formula, symmetry, case, theory, work function φ [eV]
Zr₅Au₃ intermetallic, P4/mmm, (001) facet, r2SCAN meta-GGA, 4.51
PrGa2Al2, I4/mmm, (114) surface, r2SCAN meta-GGA, 3.73
Sc₂Al intermetallic, P6₃/mmc, (101̄3) facet, r2SCAN meta-GGA, 3.45
HfZr5C5, C2/m, (101) surface, r2SCAN meta-GGA, 3.52
Nb7Ru6B8, P6/m, (12-31) surface, r2SCAN meta-GGA, 4.51
Ti₃Re₂Ni intermetallic, P4/mmm, "(110) facet, nonmagnetic calculation", r2SCAN meta-GGA, 4.65
yttrium copper silicide (YCu₄Si₃), P4/mmm, (112) facet, r2SCAN meta-GGA, 4.45
ZrTiIr intermetallic, Imma, (121) facet, r2SCAN meta-GGA, 3.72